Experimentally, undoped HInO2 (phase not stated) has a band gap of 3.7 eV. With DFT-LDA, we obtain for Cd substituting for In in HInO2 (space group P213) (1 in 8) a calculated largest E_g near the Fermi energy of 1.442 eV and a calculated ε(lowest unoccupied) − ε(highest occupied) of 0.000 eV.
Calculations on the (010) surface of Ba2CuZn (space group Amm2) (14.0 Å film) with HSE yield a DOS within ~0.2 eV of E_F of 0.631 states/eV per atom.
With HSE, we obtain for Ta₂Cu₃O₈ (space group P1̄, no. 2) (remark: not the ground state) a calculated bandgap energy of 3.05 eV.
With GGA-PBEsol, we obtain for a neutral missing cadmium atom (site 4 of 6) in Cd₆SeTe₅ (space group P3m1, no. 156) (36-atom host supercell) (remark: doubtful) a net μ_spin per cell of 0.273 μB and a largest on-site spin moment of 0.026 μB.
With GGA-PBEsol, we obtain for Al₁₀GaInSb₂As₁₀ (space group Fmm2, no. 42) an average electron effective mass of 0.20 m_e.
Calculations on a (112̄0)-oriented AlCaSiH surface (space group P3m1, no. 156) (6.2 Å thick film) with DFT-LDA (remark: doubtful: it includes the strain energy of another functional's geometry) yield a surface energy σ of 1.16 J/m^2.
With r²SCAN, we obtain for sulfur incorporated on the fluorine sublattice in Cs₃TeO₃F₃ (space group R3, no. 146) (1/9 substitution) a calculated ε(lowest unoccupied) − ε(highest occupied) of 0.974 eV.
Calculations on Lu₄YLa₃O₁₂ (space group Pm, no. 6) with HSEsol (remark: doubtful: it includes the strain energy of another functional's geometry) yield an energy relative to the composition-weighted average of LaLuO₃ and YLuO₃ in their Pnma forms of 5.590 meV/atom.
With r²SCAN, we obtain for a (100)-oriented AlPtCa surface (space group Pnma, no. 62) (7.1 Å thick film) a vacuum work function of 4.19 eV.
With DFT-LDA, we obtain for an atomically thin sheet of Mo₃NbS₄Se₄ (space group Cm, no. 8) (1L) a vacuum work function of 5.83 eV.
With GGA-PBEsol, we obtain for a (100)-oriented ordered Hf₀.₅Ti₀.₅Si₂ surface (space group Pmma, no. 51) (9.0 Å thick film) a surface energy σ of 1.77 J/m^2.
With r²SCAN, we obtain for a (001)-oriented Al₂Nb₃C surface (space group P4₁32, no. 213) (7.1 Å thick film) a mean NN distance of 2.259 angstrom, a slab thickness between the outermost nuclei of 6.167 angstrom and a separation of the closest pair of atoms of 1.964 angstrom.
Calculations on copper incorporated on the cobalt sublattice in CoIr₇ (space group Fm3̄m, no. 225) (1/4 substitution) with r²SCAN yield a DOS within ~0.4 eV of E_F of 0.854 states/eV per atom, a spin polarization near the Fermi level of -4.46 % and a largest on-site spin moment of 2.280 μB.
With vdW-DF-C09, we obtain for a neutral Cu interstitial in Ba3SiO (space group Pnma) (40-atom cell, from the pure elements) (remark: doubtful: it includes the strain energy of another functional's geometry) an E_f of 0.91 eV.
With HSE, we obtain for Zn₅MgSTe₅ (space group Pm, no. 6) a heat of formation of -0.71 eV/atom.
With SevenNet-0 (machine-learned potential), we obtain for ZnPbO₂ (space group P4mm, no. 99) (remark: doubtful: it includes the strain energy of another functional's geometry) a heat of formation of -1.11 eV/atom.
Calculations on magnesium incorporated on the tin sublattice in Sn₂In₃CoCa₃ (space group P6̄2m, no. 189) (1/6 substitution) with r²SCAN yield a DOS within ~0.4 eV of E_F of 0.542 states/eV per atom.
With r²SCAN, we obtain for copper incorporated on the iridium sublattice in Al₄Ni₂IrRu (space group R3̄m, no. 166) (1/4 substitution) a DOS within ~0.4 eV of E_F of 0.429 states/eV per atom.
With r²SCAN, we obtain for a (110)-oriented AlPd₄Sc₅ surface (space group P4/mmm, no. 123) (7.0 Å thick film) a vacuum work function of 3.72 eV.
Calculations on aluminum incorporated on the indium sublattice (12-fold site) in In₅AgY (space group P4/mmm, no. 123) (5% Al substitution) with HSE yield a DOS within ~0.4 eV of E_F of 0.359 states/eV per atom.
With rVV10, we obtain for an atomically thin sheet of CuAsO₂ (space group P1̄, no. 2) (2L) an average electron effective mass of 1.17 m_e.
Calculations on the (001) surface of lapieite (NiCuSbS₃) (12.1 Å thick film) with r²SCAN yield a calculated bandgap energy of 0.58 eV.
With SCAN+rVV10, we obtain for the (010) surface of HfZr2Rh3 (space group Immm) (8.7 Å film) a vacuum work function of 4.25 eV.
Calculations on SnGaPb₇ (space group P312, no. 149) with LAK yield a DOS within ~0.4 eV of E_F of 0.475 states/eV per atom.